BaPtCd(001) slab [P4/nmm] by r2SCAN+rVV10 → work function φ 1.99 eV
HfZr2 [C2/m], (101) surface by r2SCAN → work function φ 3.78 eV
antiperovskite Lu3InN(110) slab [Pm-3m] by r2SCAN+rVV10 → work function φ 3.04 eV
Mo5N6(10-12) slab [P6_3/mcm] by r2SCAN → work function φ 3.89 eV
CaNbN2 [R-3m], (10-14) surface by PBE → work function φ 2.30 eV
BaNi2P2(103) slab [I4/mmm], no spin by PBE → work function φ 3.56 eV
Ba2Ir(0001) slab [P-3m1] by PBE → work function φ 1.95 eV
BaNiGa2 [Cmcm], (021) surface, no spin by r2SCAN → work function φ 2.73 eV